{"formula": "amorphous In-Ga-O with In:Ga = 1:2", "case": "O atom (bonded to 2 Ga; 3.26 Å from the defect) at an O vacancy holding two H (charge +2; as one H on metal and a hydroxyl; the missing O was bonded to 3 Ga; nearest metals Ga at 1.8 Å, Ga at 2.3 Å, Ga at 2.7 Å, Ga at 3.0 Å and Ga at 3.0 Å)", "xc": "HSE06 on r2SCAN geometries", "remark": "such values missed their lab check; a learned potential made the glass", "quadrupole coupling C_Q of ¹⁷O [MHz]": -7.13}
{"formula": "Cu at the Rh(111)/TaN(0001) coincidence interface with N-terminated WC-type TaN", "case": "most compressed Rh site, solute density 1/1.00 nm⁻², coincidence cell 16:13, twist 13.9°, ε(TaN) = 1.5%, 1.5%", "xc": "r2SCAN", "remark": "not checked against measurements; an idealized interface, with no sites tried inside the TaN", "segregation energy from a substitutional site in bulk Rh (negative if bound) [eV]": -0.05}
{"formula": "diffusion of the substitutional Zn–V_Ru complex along the [1-10]-axis Σ3 (112) symmetric tilt grain boundary of RuAl (CsCl type)", "xc": "RPBE", "remark": "not checked against measurements", "migration barrier (along [1-10]) [eV]": 2.28}
{"formula": "gas-phase dissociative ionization e⁻ + SbCl2(OiPr) → SbCl2⁺ + OiPr + 2 e⁻", "xc": "PBE0-D3(BJ)//ωB97X-D3(BJ)", "remark": "not checked against measurements", "thermochemical threshold energy at 0 K [eV]": 11.37}
{"formula": "ZrSiO4", "sg": "I4_1/amd, #141", "case": "Li on the Si site (LiSi)", "xc": "DD-RSH-CAM", "remark": "not converged with the cell's size; the carriers may be the host's own; a charge may not be stable", "transition level above valence band (+3/+2) [eV]": 1.64, "transition level below conduction band (+3/+2) [eV]": 6.36}
{"formula": "amorphous In-Ga-Zn oxide (In:Ga:Zn = 3:2:1)", "case": "O atom (bonded to 2 In and 1 Ga; 3.37 Å from the defect) at an O vacancy (charge 0; the missing O was bonded to 1 In, 2 Ga and 1 Zn; nearest metals In at 1.6 Å, Ga at 1.6 Å, Ga at 2.7 Å, Zn at 3.1 Å and Ga at 3.2 Å)", "xc": "HSE06 on r2SCAN geometries", "remark": "such values missed their lab check; a learned potential made the glass; the structure isn't a minimum in HSE06", "quadrupole coupling C_Q of ¹⁷O [MHz]": 4.16}
{"formula": "VN", "sg": "P-6m2, #187", "case": "K diffusion by exchange with a vacancy, at a V lattice site with a paired V vacancy, rich limits bounded by the pure elements or by spontaneously forming vacancies, no competing compounds included", "xc": "PBEsol on r2SCAN geometries", "remark": "the same calculation in r2SCAN missed its lab check; a structure wasn't relaxed in its final electronic state; diffusion in real samples may be far faster", "activation energy of diffusion with equilibrium vacancies (V-rich) [eV]": 6.69, "activation energy of diffusion with equilibrium vacancies (N-rich) [eV]": 3.93}
{"formula": "clean Ta(110)", "case": "N atom (in C2H6N; bonded to 2 C, and to 2 Ta of the surface) of the adsorbed product of the step Ti(NMe2)4 → Ti(NMe2)3* + NMe2*, areal coverage of 0.81 per square nanometer", "xc": "r2SCAN ΔSCF on r2SCAN+rVV10 geometries", "remark": "its lab check passed, but had no case like this; the product may have lower forms", "core-level N 1s binding energy (from the Fermi level, calibrated to one measured line) [eV]": 398.58}
{"formula": "HfO2", "sg": "Pca21", "case": "Sr on Hf's site next to Ta on Hf's site, in its lowest form at each charge", "xc": "HSE06", "remark": "the supercell may bias an open shell's anisotropy; not checked against measurements", "lowest principal value of the elastic dipole (positive if it expands the crystal) (charge -2, Fermi level at the valence band top) [eV]": 11.8, "middle principal value of the elastic dipole (positive if it expands the crystal) (charge -2, Fermi level at the valence band top) [eV]": 20.1, "highest principal value of the elastic dipole (positive if it expands the crystal) (charge -2, Fermi level at the valence band top) [eV]": 25.0}
{"formula": "reaction Ti(C6H6)2* → Ti(cyclo[CCHCHCHCHCH])(C6H6)* + H* on Si-terminated C54-TiSi2(111) precovered with 13.2 H per nm²", "case": "1.82 nm² surface supercell", "xc": "r2SCAN+rVV10//rev-vdW-DF2", "remark": "the same calculation in rev-vdW-DF2 missed its lab check on clean surfaces' barriers; the layer has a lower arrangement that the search missed; the surface itself rearranges; counts from the reactant's rearranged layer; the search may have missed a lower arrangement of the layer; may include a further rebuilding of the surface; it binds differently on the clean surface", "energy of the transition state less that on the clean surface, both relative to the gas [eV]": 0.78}
{"formula": "cyclo[C(CH2CH3)CH2CH2CH2CH](a) → cyclo[C(CH2CH3)CH2CH2CHCH](a) + H(a) step on a Ni2Al3(10-11) slab with Al termination", "xc": "rev-vdW-DF2", "remark": "this method missed its lab check", "activation barrier from the adsorbed reactant [eV]": 0.97, "energy of the transition state relative to the gas-phase reactant [eV]": -0.60}
{"formula": "zinc-blende AlAs", "sg": "F-43m", "case": "vacancy of As, net spin 0 μB at charge +1 and 1 μB at charge 0", "xc": "DD-r2SCAN", "remark": "one charge is never the lowest (negative U)", "mass-weighted displacement ΔQ between the charge states (+1/0) [amu^½ Å]": 4.75, "largest displacement of an atom between the charge states (+1/0) [Å]": 0.29}
{"formula": "polar orthorhombic (Pca21) ZrO2 with Y on 6.25% of the cation sites and Mo on 3.12% of the cation sites", "case": "stress-free, one quasi-random Zr29Y2MoO64 cell, uniform polarization reversal with the polar and spacer layers swapping roles", "xc": "r2SCAN+rVV10", "volume per cation site (at the transition state) [Å³]": 34.29, "theoretical band gap (at the transition state) [eV]": 2.42}
{"formula": "the reaction Ir(MeCp)(cod)* → Ir(cyclo[C(CH2)CHCHCHCH])(cod)* + H* on Ir(211) precovered with 5.5 H per nm²", "case": "1.82 nm² cell, cod: 1,5-cyclooctadiene", "xc": "RPBE//rev-vdW-DF2", "remark": "an adsorbate's ring lies on the surface, and has nearly left its metal; the barrier may be far too high, as the path may not begin at the reactant's lowest pose; the reactant is unbound in this method, so this means little", "activation barrier from the adsorbed reactant [eV]": 1.15}
{"formula": "H interstitial in 1:1:1 (In:Ga:Mg) amorphous In-Ga-Mg oxide", "xc": "r2SCAN", "remark": "a learned potential made the glass; probably too shallow; leaves out levels buried in the valence band", "standard deviation over sites of the filled Kohn-Sham level of H (charge -1) [eV]": 0.22}
{"formula": "product complex of the gas-phase protolysis Al(CH3CH(CH3)O)(CH3)2 + CH3SH → Al(CH3S)(CH3)2 + CH3CH(CH3)OH", "case": "in the singlet electronic state", "xc": "ωB97X-D3(BJ)", "entropy at 298 K and 1 bar relative to the separated reactants [J/(mol K)]": -182.1, "total Hirshfeld charge on the first reactant's atoms [e]": 0.05}
{"formula": "GaP", "sg": "F-43m", "case": "in shear on (111) along [1-10], other stresses relaxed", "xc": "PBEsol", "remark": "not checked against measurements", "engineering shear strain at the peak stress [%]": 28}
{"formula": "reaction Rh(Me-amd)(CO)2* → Rh(CO)2* + Me-amd* on Rh(111) precovered with 10.2 H per nm²", "case": "1.57 nm² cell, Me-amd: N,N'-dimethylacetamidinate", "xc": "r2SCAN+rVV10//rev-vdW-DF2", "remark": "the same calculation in rev-vdW-DF2 missed its lab check on clean surfaces' barriers; the barrier may be far too high, as the path may not begin at the reactant's lowest pose; DFT didn't follow the whole path; the slab's lower magnetic state isn't used", "energy of the transition state relative to the gas-phase reactant [eV]": -3.61, "energy of the transition state less that on the clean surface, both relative to the gas [eV]": 0.32}
{"formula": "clean Mo(110)", "case": "N atom (bonded to O and Co, and to 3 Mo of the surface) of intact adsorbed Co(CO)3(NO), areal coverage of 0.89 per square nanometer", "xc": "PBEsol ΔSCF on r2SCAN+rVV10 geometries", "remark": "its lab check passed, but had no case like this", "core-level N 1s binding energy (from the Fermi level, calibrated to one measured line) [eV]": 399.21}
{"formula": "GeTe", "sg": "R3m", "case": "polar rhombohedral structure, in compression along [10-10], other stresses relaxed", "xc": "r2SCAN", "lowest phonon frequency (over a small supercell's wavevectors without the translations, negative if imaginary, at 6% compressive strain) [THz]": 0.99, "lowest phonon frequency (over a small supercell's wavevectors without the translations, negative if imaginary, at 8% compressive strain) [THz]": 0.53}
{"formula": "Ru2Al3", "sg": "I4/mmm, #139", "case": "freestanding nanowire (growth direction [100], diameter 1.34 nm), modeled as a periodic Al19Ru13 cell of 32 atoms", "xc": "PBEsol on rescaled r2SCAN geometries", "remark": "its moments gain little, and may vanish with more k-points", "density of states at the Fermi level [states/(eV atom)]": 0.489}
{"formula": "amorphous phase of In-Ga-Zn-O with 5:1:6 cation stoichiometry", "case": "O atom (bonded to 2 In and 2 Zn at 1.99 to 2.27 Å), quenched, defect-free, sample ID 7", "xc": "LAK on r2SCAN geometries", "remark": "such values missed their lab check; a learned potential made the glass", "quadrupole coupling C_Q of ¹⁷O [MHz]": -2.96}
{"formula": "CuBe", "sg": "Pm-3m, #221", "case": "brittle cleavage parallel to the (211) crystallographic plane, cleaved between atomic layers 1.09 Å apart, each surface terminated by both Cu and Be", "xc": "r2SCAN+rVV10 on r2SCAN geometries", "remark": "not checked against measurements", "relaxed work of separation (both faces together, in the 1×1 cell) [J/m²]": 4.82, "rigid work of separation (both faces together, unrelaxed) [J/m²]": 5.22, "peak traction (in rigid separation, estimated at r2SCAN's peak opening) [GPa]": 30.0}
{"formula": "SiO2 layer on the (001) surface of silicon", "case": "B on Si's site with added H (charge 0; 3.5 Å into the Si from the interface; nearest its centre are B at 0.7 Å, H at 0.7 Å and Si at 2.3 Å) in a stack", "xc": "PBEsol on HSE06 geometries", "remark": "atoms' shifts narrowly missed their lab check; one small model of the interface", "initial-state Si 2p binding-energy shift caused by the defect (mean over 4 atoms 3.8 Å from the defect's centre, the lower in value of 2 sorts there) [eV]": -0.03, "initial-state Si 2p binding-energy shift caused by the defect (one atom 3.8 Å from the defect's centre, the higher in value of 2 sorts there) [eV]": 0.14, "initial-state Si 2p binding-energy shift caused by the defect (mean over 2 atoms 4.1 Å from the defect's centre) [eV]": -0.06, "initial-state Si 2p binding-energy shift caused by the defect (mean over 2 atoms 4.2 Å from the defect's centre) [eV]": -0.06}
{"formula": "initially bare diamond(100), with symmetric dimers (2×1), after adsorbing 7.9 HF per nm²", "case": "removal of one surface atom as CF2(g), surface unit cell of 1.01 nm²", "xc": "rev-vdW-DF2//r2SCAN+rVV10", "remark": "not checked against measurements; an upper bound; r2SCAN+rVV10's magnetism here may be an artefact", "removal energy (at the easiest site found, with any ligands taken from the surface) [eV]": 8.40}
{"formula": "amorphous In-Zn-O with In:Zn = 1:2", "case": "Zn atom (bonded to 4 O; 3.87 Å from the defect) at an O vacancy holding one H (charge +1; as H on metal; the missing O was bonded to 1 In and 3 Zn; nearest metals Zn at 1.9 Å, Zn at 1.9 Å, In at 2.4 Å, Zn at 2.8 Å and In at 3.0 Å)", "xc": "LAK on r2SCAN geometries", "remark": "such values missed their lab check; a learned potential made the glass; includes a lasting rearrangement of the glass", "quadrupole coupling C_Q of ⁶⁷Zn [MHz]": -20.8}
{"formula": "Ru(0001) with 15.9 nm⁻² of O added to the clean surface", "case": "one impact of a neutral 25 eV Ar atom, 0° incidence, line of flight 0.79 Å from O located 1.2 Å above the top and 0.77 Å from Ru located at the top, surface temperature 0 K", "xc": "r2SCAN molecular dynamics", "remark": "not checked against measurements; one trajectory, not a mean", "kinetic energy of the reflected Ar [eV]": 3.84, "share of its energy that the reflected Ar keeps [%]": 15.4, "exit angle of the reflected Ar (from the normal) [degrees]": 13, "scattering angle of the reflected Ar (from its incident direction) [degrees]": 167}
{"formula": "Nb4N3", "sg": "I4/mmm, #139", "case": "Ta interstitial defect (Ta(i))", "xc": "RPBE on r2SCAN geometries", "remark": "not checked against measurements; it pushes an atom of Nb off its site", "solution energy (against bulk Ta) [eV]": 7.39}
{"formula": "Ir5 cluster adsorbed on the clean (001) surface of monoclinic WO3", "case": "without surface reaction", "xc": "PBEsol", "remark": "the same calculation in r2SCAN+rVV10 missed its lab check; the flat form isn't level", "energy of the heaped or upright form less the flat-lying form [eV]": -1.53}
{"formula": "amorphous In-Ga oxide (In:Ga = 2:1)", "case": "O atom (bonded to 2 In and 1 Ga at 1.83 to 2.33 Å), defect-free, quenched sample 7", "xc": "r2SCAN with semicore states", "remark": "such values missed their lab check; a learned potential made the glass", "quadrupole coupling C_Q of ¹⁷O [MHz]": -3.21}
{"formula": "bare GaAs(110)", "case": "reaction Ti(NMe2)4 → Ti(NMe2)3* + NMe2* (dissociative adsorption), 1.35 nm² cell", "xc": "r2SCAN+rVV10", "zero-point correction to the adsorption energy before reaction [eV]": 0.05, "zero-point correction to the reaction energy (from the separated reactants to the product) [eV]": -0.01}
{"formula": "second transition state of OH⁻-induced Si-Si bond cleavage in the Si cluster model Si(SiH3)F2-SiH3 in aqueous solution", "case": "4 further explicit waters, etchant at 1 mol/L, associative path; at this point: Si-Si breaks and H transfer", "xc": "B3LYP-D4/C-PCM", "Si-Si distance (bond to the leaving group) [Å]": 3.437, "magnitude of the imaginary frequency [cm-1]": 90}